{"formula": "Ni3Si", "sg": "Pm-3m", "case": "+2% biaxial strain in the (001) plane", "xc": "r2SCAN", "Fermi velocity averaged over the Fermi surface [10⁵ m/s]": 1.783, "energy difference ΔE with respect to the unstrained lattice [meV atom⁻¹]": 7.772, "half-trace of the in-plane stress tensor (compression negative) [GPa]": 5.981}
{"formula": "In2CO", "sg": "P4/mmm", "case": "-2% biaxial strain in the (001) plane", "xc": "PBE+D4", "Fermi velocity averaged over the Fermi surface [10⁵ m/s]": 8.339}
{"formula": "MnCoAlSi", "sg": "F-43m", "case": "-0.75% uniaxial strain along [111]", "xc": "vdW-DF-C09", "Fermi velocity averaged over the Fermi surface [10⁵ m/s]": 3.087, "energy difference ΔE with respect to the unstrained lattice [meV atom⁻¹]": 0.631, "stress along the uniaxial loading direction (positive for tension) [GPa]": -2.590}
{"formula": "EuGeN2", "sg": "P3m1", "case": "+2.4% uniaxial strain along [1-100]", "xc": "r2SCAN", "Fermi velocity averaged over the Fermi surface [10⁵ m/s]": 1.416, "largest atomic spin magnetic moment [μB]": 6.309}
{"formula": "V2CSi", "sg": "R-3m", "case": "+1.5% biaxial strain in the (0001) plane", "xc": "PW91", "Fermi velocity averaged over the Fermi surface [10⁵ m/s]": 2.904}
{"formula": "NdSe", "sg": "Fm-3m", "case": "on the lattice of NdTe", "expt.": "unstrained NdSe (cubic, Fm-3m): ordered moment 1.57 μB (for Nd, 4.2 K)", "xc": "r2SCAN", "Fermi velocity averaged over the Fermi surface [10⁵ m/s]": 0.301, "electron spin polarization in an energy window around EF [%]": 97.39, "largest atomic spin magnetic moment [μB]": 3.310}
{"formula": "CeMg", "sg": "Pm-3m", "case": "+2.4% uniaxial strain along [001], other dimensions held", "xc": "PW91", "Fermi velocity averaged over the Fermi surface [10⁵ m/s]": 0.776, "energy difference ΔE with respect to the unstrained lattice [meV atom⁻¹]": 2.333, "stress along the uniaxial loading direction (positive for tension) [GPa]": 1.080}
{"formula": "L12 Cu3Zn", "xc": "r2SCAN+rVV10", "Fermi velocity averaged over the Fermi surface [10⁵ m/s]": 10.85}
{"formula": "AgGaSeTe", "sg": "P4mm", "case": "on the lattice of InGaSeTe", "xc": "optB86b-vdW", "Fermi velocity averaged over the Fermi surface [10⁵ m/s]": 5.665}
{"formula": "rock-salt AgF", "sg": "Fm-3m", "xc": "PBE", "Fermi velocity averaged over the Fermi surface [10⁵ m/s]": 2.104}
{"formula": "AuAlO2", "sg": "P3m1", "xc": "PBE", "Fermi velocity averaged over the Fermi surface [10⁵ m/s]": 1.344}
{"formula": "HfN", "sg": "P-6m2", "case": "at 5 GPa", "xc": "r2SCAN", "remark": "doubtful", "Fermi velocity averaged over the Fermi surface [10⁵ m/s]": 3.525}